{"formula": "ZrTi3C2Se2", "sg": "P3m1", "xc": "hybrid DFT (HSE06)", "calculated energy gap between occupied and unoccupied states [eV]": 0.000}
{"formula": "bct tin", "sg": "I4/mmm, no. 139", "case": "(101) face, film 12.8 angstroms in thickness", "measured": "Sn (phase not stated): work function = 4.42 eV (relatively uncertain value, contact potential difference)", "xc": "WC", "electron work function [eV]": 4.11}
{"formula": "Sc2CuS", "case": "(110) film, about 10 Å thick (on the ordered crystal's own axes)", "xc": "DFT-PBEsol", "mean density of states in a window of roughly ±0.2 eV centred on EF [states/eV per atom]": 0.768}
{"formula": "triclinic ZrSn4S2Se8", "sg": "P1, no. 1", "case": "neutral vacant Se site (Va_Se) (site 5 of 8), 30-atom simulation cell, with respect to the elemental phases", "xc": "rVV10", "ΔEf [eV]": 1.53}
{"formula": "hexagonal MnFeAs", "sg": "P-62m, no. 189", "case": "(10-10) face, film 21.4 angstroms in thickness", "xc": "r2SCAN+rVV10", "remark": "doubtful: it includes the strain energy of another functional's geometry", "surface energy [J m-2]": 1.64}
{"formula": "hexagonal CaNi3CuB", "sg": "P6/mmm, no. 191", "xc": "hybrid DFT (HSE06)", "mean density of states in a window of roughly ±0.4 eV centred on EF [states/eV per atom]": 0.239}
{"formula": "Ta5TiFe2", "sg": "P-4m2", "xc": "DFT (r2SCAN)", "mean atomic volume [Å³/atom]": 15.8}
{"formula": "tetragonal Rb2CdF2Cl2", "sg": "I4/mmm, no. 139", "xc": "DFT (LDA)", "calculated smallest direct gap [eV]": 3.686}
{"formula": "orthorhombic HfTi2O", "sg": "Cmmm, no. 65", "case": "(100) face, film 4.6 angstroms in thickness", "xc": "r2SCAN+D3(BJ)", "surface energy [J m-2]": 2.29}
{"formula": "monoclinic LaPt4Al3", "sg": "C2/m, no. 12", "xc": "rSCAN", "R at 589 nm [%]": 65.54, "RI at 589 nm": 2.142, "imaginary part of the refractive index at 589 nm": 3.871, "RI at 193 nm": 1.726, "imaginary part of the refractive index at 193 nm": 1.637}
{"formula": "orthorhombic Ga2GeO5", "sg": "Pnnm, no. 58", "case": "W replacing Ge (W_Ge), 1 of 4 replaced", "xc": "hybrid DFT (HSE06)", "remark": "doubtful: differences from other cells or methods may come from unequal k-meshes, smearings or other settings", "largest local magnetic moment (spin contribution) [μB]": 0.943}
{"formula": "Cs2LiSb", "sg": "Cmcm", "case": "(010) surface, 21.8 Å film", "xc": "HISS", "calculated smallest direct gap [eV]": 0.699}
{"formula": "orthorhombic MgRhSi2", "sg": "Cmcm, no. 63", "case": "(010) face, film 13.4 angstroms in thickness", "xc": "HSE12s", "electron work function [eV]": 3.73}
{"formula": "tetragonal VN (vanadium mononitride)", "sg": "I41md, no. 109", "case": "(110) face, film 6.6 angstroms in thickness", "measured": "bulk VN (NaCl type, Fm-3m): band gap = 0 eV (a metal, no gap)", "xc": "hybrid DFT (HSE06)", "calculated energy gap [eV]": 0.87}
{"formula": "rhombohedral Mg2Pb3S3Se2", "sg": "R3m, no. 160", "case": "(11-20) face, film 8.1 angstroms in thickness", "xc": "AM05", "remark": "doubtful: it includes the strain energy of another functional's geometry", "surface energy [J m-2]": 0.43}
{"formula": "monoclinic La3Co2Ga3", "sg": "C2/m, no. 12", "case": "(010) face, film 8.7 angstroms in thickness", "xc": "DFT-PBEsol", "calculated energy gap [eV]": 0.00}
{"formula": "MgZnSiGeO6", "sg": "Cm", "xc": "vdW-DF2", "electron band mass [mₑ]": 0.26}
{"formula": "tetragonal Cs4Rb4TeSe3", "sg": "I4mm, no. 107", "xc": "SevenNet-0 (machine-learned potential)", "bulk modulus [GPa]": 12}
{"formula": "triclinic Ga4Al3As7", "sg": "P1, no. 1", "case": "Pb replacing Al (Pb_Al) (site 2 of 2), 1 of 6 replaced", "xc": "DFT (r2SCAN)", "remark": "doubtful: the moment doesn't fit the electron count, so bands are partly filled on this k-mesh", "total spin moment ms of the cell [μB]": 0.824, "largest local magnetic moment (spin contribution) [μB]": 0.096}
{"formula": "monoclinic CoAl2Si2", "sg": "C2/m, no. 12", "xc": "hybrid DFT (HSE06)", "remark": "doubtful: it includes the strain energy of another functional's geometry", "formation energy per atom [eV atom⁻¹]": -0.18}
{"formula": "orthorhombic platinum silicide", "case": "Ga replacing Si (Ga_Si), doped with 12.5% gallium", "xc": "DFT (r2SCAN)", "unit-cell parameter a [Å]": 5.611, "unit cell dimension b [Å]": 3.600, "c-axis length [Å]": 6.004, "mean distance between the dopant and its 8 nearest neighbours [Å]": 2.655, "volumetric strain based on volume per atom [%]": 0.427}
{"formula": "monoclinic Sc4GaAl3N8", "sg": "Cm, no. 8", "case": "neutral H in an interstitial position (H_i), 32-atom simulation cell, with respect to the elemental phases", "xc": "r2SCAN+SOC", "ΔEf [eV]": 2.04}
{"formula": "hexagonal Sc2Ni3Zn", "sg": "P63/mmc, no. 194", "case": "Mg replacing Sc (Mg_Sc), 1 of 12 replaced", "xc": "DFT-PBEsol", "mean density of states in a window of roughly ±0.4 eV centred on EF [states/eV per atom]": 0.622}
{"formula": "monoclinic CaIn2Te2S2", "sg": "C2, no. 5", "xc": "hybrid DFT (HSE06)", "remark": "doubtful: the cell and its end members may not have kept one structure", "energy of mixing ΔE_mix (reference states: CaIn2Te4 and CaIn2S4, both in space group I422) [meV atom⁻¹]": 31.39}
{"formula": "Sc3Pd2PtSn3", "sg": "P-6", "xc": "DFT (r2SCAN)", "density [g/cm3]": 8.502, "mean nearest-neighbor separation [Å]": 2.786, "unit-cell parameter a [Å]": 7.467, "c-axis length [Å]": 3.636, "average distance from Pt to its 9 nearest neighbors [Å]": 2.857, "average distance from Pd to its 9 nearest neighbors [Å]": 2.839}
{"formula": "TiRh3", "sg": "Pm-3m", "case": "Cu substituting for Rh, 16.7% Cu", "xc": "WC", "mean density of states in a window of roughly ±0.4 eV centred on EF [states/eV per atom]": 0.848}
{"formula": "Sr3SiO5", "sg": "P4/ncc", "case": "H substituting for O (5-fold site), 1 in 20", "xc": "DFT-PBEsol", "remark": "doubtful", "energy of substitution [eV]": 6.10}
{"formula": "Ca2Pd2In3", "case": "(110) film, around 8 Å in thickness, indices relative to the ordered structure's axes", "xc": "DFT (LDA)", "mean density of states in a window of roughly ±0.2 eV centred on EF [states/eV per atom]": 0.515}
{"formula": "orthorhombic Cu2CdGeS2Se2", "sg": "Fmm2, no. 42", "xc": "hybrid DFT (HSE06)", "mean atomic volume [Å³/atom]": 21.7}
{"formula": "orthorhombic Rb2PdCl3I", "sg": "Amm2, no. 38", "xc": "WC", "remark": "doubtful", "electron band mass [mₑ]": 1.00}
{"formula": "triclinic Hf4TaSe10", "sg": "P-1, no. 2", "case": "Nb replacing Hf (Nb_Hf) (site 1 of 2), 1 of 8 replaced", "xc": "r2SCAN+D3(BJ)", "mean density of states in a window of roughly ±0.4 eV centred on EF [states/eV per atom]": 0.318}
{"formula": "Cd2SeTe", "sg": "Cm", "case": "neutral Cd interstitial, 32-atom cell", "xc": "DFT (r2SCAN)", "max. displacement of host atoms [Å]": 0.318}